* a shorted capacitor of polar (Pca21) ZrO2 (111) between Cr(111) electrodes, 6 cation planes thick, bcc Cr strained to fit the film, abrupt single-domain model, polarization counted from cubic fluorite, at the interface that the polarization points away from: r2SCAN+rVV10 (remark: not checked against measurements; the electrode is strained by up to 6.5%; an electrode reconstructed) areal density of O(film)–Cr(electrode) contacts 15.3 per nm², d_min(O_film–Cr_electrode) 1.88 Å, average O–Cr contact length (O in the film, Cr in the electrode) 2.02 Å, areal density of Zr(film)–Cr(electrode) contacts 30.6 per nm², d_min(Zr_film–Cr_electrode) 2.85 Å, average Zr–Cr contact length (Zr in the film, Cr in the electrode) 3.31 Å